Computed values

Within r2SCAN ΔSCF, O-site Cl in α-aluminum oxide (charge +1, atom: Al with 5 O at 1.77 to 2.05 Å and 1 Cl at 2.26 Å, 2.3 Å from the defect) (remark: such values missed their lab check, which had only other elements) is found to have a ΔE<sub>B</sub>(Al 2p) relative to the perfect crystal of 0.66 eV, an initial-state contribution to the Al 2p core-level shift relative to the perfect crystal of 0.73 eV and a core-hole screening component of the aluminum 2p XPS chemical shift vs. the defect-free crystal of -0.07 eV.